| Crystal | Space group | Case | Method | Result |
|---|---|---|---|---|
| copper molybdenum chloride (Cu2MoCl6) | - | two-dimensional structure | DFT (PBEsol) | maximum local spin moment 1.509 Bohr magnetons |
| hafnium sulfide (Hf5S8) | R-3m | Se substituting for S (SeS) (3-fold site), sublattice concentration 1/16 | DFT (r2SCAN) | ΔE_sub 0.52 eV |
| potassium scandium indium bromide (KScIn2Br6) | R3 | - | DSH | calculated maximum gap around the Fermi energy 4.389 eV; calculated energy separation between the highest filled and lowest empty states 4.389 eV |
| barium thorium antimonide (BaThSb2) | R-3m | (11-20) slab, 4.6 Å thick | HISS | calculated Eg^dir 1.824 eV |